Simulation summary

With hybrid DFT (HSE06), we obtain for Sc₃C₂Sb [P6₃/mmc, No. 194] a D(E) averaged from about 0.4 eV below to about 0.4 eV above EF of 0.426 states/eV per atom.
With DFT (r2SCAN), we obtain for Hf_Y in YZr₄Ru₅ [P4/mmm, No. 123] (on 1 of 4 sublattice sites) a D(E) averaged from about 0.4 eV below to about 0.4 eV above EF of 0.271 states/eV per atom.
Calculations on Mn₂AgAl₃ [P4/mmm, No. 123] with HSE12 yield a D(E) averaged from about 0.4 eV below to about 0.4 eV above EF of 0.251 states/eV per atom, a near-EF spin polarization of -19.48 % and a maximum local spin moment of 3.691 Bohr magnetons.
With DFT-LDA, we obtain for Sn_In in Mg₈Ag₂In [Imm2, No. 44] (on 1 of 4 sublattice sites) a D(E) averaged from about 0.4 eV below to about 0.4 eV above EF of 0.315 states/eV per atom.
With MS-B86bl, we obtain for Ir_Sn in Cu₃Sn [P6₃/mmc, No. 194] (on 1 of 6 sublattice sites) a D(E) averaged from about 0.4 eV below to about 0.4 eV above EF of 0.351 states/eV per atom.
Calculations on Nb_W in ZrW₄O₁₂ [I4/mmm, No. 139] (on 1 of 8 sublattice sites) with vdW-DF2 yield a D(E) averaged from about 0.4 eV below to about 0.4 eV above EF of 0.312 states/eV per atom.
With optB88-vdW, we obtain for Ti₁₀VSb₅ [C2, No. 5] a D(E) averaged from about 0.4 eV below to about 0.4 eV above EF of 1.058 states/eV per atom.
Calculations on Va_Ba× in BaAu₂GaSi [P4/nmm, No. 129] (30-site supercell) with OFR2 yield a D(E) averaged from about 0.4 eV below to about 0.4 eV above EF of 0.509 states/eV per atom.
With hybrid DFT (HSE06), we obtain for Mo_Ag× in Mo₇Ag [C2/m, No. 12] (32-site supercell) a D(E) averaged from about 0.4 eV below to about 0.4 eV above EF of 0.489 states/eV per atom.
With DFT (PBEsol), we obtain for In_Sc× in MgSc₂InN [P4/mmm, No. 123] (30-site supercell) a D(E) averaged from about 0.4 eV below to about 0.4 eV above EF of 0.273 states/eV per atom.
Calculations on ScCu₈Sn₃ [P3m1, No. 156] with DFT (PBEsol) yield a D(E) averaged from about 0.4 eV below to about 0.4 eV above EF of 0.371 states/eV per atom.
Calculations on Mn_Ni (site 1 of 5) in TaNi₁₄Ga [P4/mmm, No. 123] (on 1 of 28 sublattice sites) with DFT (PBEsol) yield a D(E) averaged from about 0.4 eV below to about 0.4 eV above EF of 1.265 states/eV per atom, a near-EF spin polarization of -25.71 %, a net magnetic moment of the simulation cell (spin only) of 10.91 Bohr magnetons and a maximum local spin moment of 3.088 Bohr magnetons.
Calculations on a neutral He interstitial in Ag5Pb2O6 [P-31m] (39-atom cell) with MS-B86bl yield a D(E) averaged from about 0.4 eV below to about 0.4 eV above EF of 0.097 states/eV per atom.
Calculations on Zr3NbAl2C2 [P3m1] with mBEEF yield a D(E) averaged from about 0.4 eV below to about 0.4 eV above EF of 0.357 states/eV per atom.
Calculations on Au substituting for Ni (next to 12 Ni) in Ru2Ni3Cu2 [R-3m] (8.33% Au) with DFT (r2SCAN) yield a D(E) averaged from about 0.4 eV below to about 0.4 eV above EF of 0.990 states/eV per atom, a near-EF spin polarization of -40.11 %, a net magnetic moment of the simulation cell (spin only) of 7.554 Bohr magnetons and a maximum local spin moment of 0.787 Bohr magnetons.
Calculations on Hf_Ir in IrAl₃ [P6₃/mmc, No. 194] (with 5.56% hafnium) with DFT (PBEsol) yield a D(E) averaged from about 0.4 eV below to about 0.4 eV above EF of 0.229 states/eV per atom.
With r2SCAN+rVV10, we obtain for Y₆C₂PS₃ [C2/m, No. 12] a D(E) averaged from about 0.4 eV below to about 0.4 eV above EF of 0.159 states/eV per atom.
With DFT-LDA, we obtain for Ca₂CuZn₄Ge₃ [P4̄m2, No. 115] a D(E) averaged from about 0.4 eV below to about 0.4 eV above EF of 0.271 states/eV per atom.
With hybrid DFT (HSE06), we obtain for Au_Co (12-fold site) in Ti₄Co₇Ge₃Si₃ [R3m, No. 160] (on 1 of 14 sublattice sites) (remark: doubtful: the cells may differ in a second way, such as a distortion that only some of them made, so their differences needn't come from the stated change) a D(E) averaged from about 0.4 eV below to about 0.4 eV above EF of 0.401 states/eV per atom.
Calculations on Va_Y× in Y₆In₂NO [Fm3̄m, No. 225] (40-site supercell) with SOGGA yield a D(E) averaged from about 0.4 eV below to about 0.4 eV above EF of 0.489 states/eV per atom.
Calculations on Ge substituting for Al (next to 8 Al and 4 Ti) in Ti2AgAl5 [P4/mmm] (1 in 20) with DFT (PBEsol) yield a D(E) averaged from about 0.4 eV below to about 0.4 eV above EF of 0.459 states/eV per atom.
Calculations on Rh4CuZnGa2 [P4/mmm] with optB86b-vdW (remark: doubtful: the average over energy may be far from the value at the Fermi level itself, and can even change the other way) yield a D(E) averaged from about 0.4 eV below to about 0.4 eV above EF of 0.642 states/eV per atom.
Calculations on Va_Ge× (next to 3 C) in Ge₃Si₅C₆ [Cm, No. 8] (42-site supercell) with TASK yield a D(E) averaged from about 0.4 eV below to about 0.4 eV above EF of 0.162 states/eV per atom.
With hybrid DFT (HSE06), we obtain for Zn_Pt (site 1 of 7) in Pt₁₁Al₅ [P2/m, No. 10] (on 1 of 22 sublattice sites) a D(E) averaged from about 0.4 eV below to about 0.4 eV above EF of 0.179 states/eV per atom.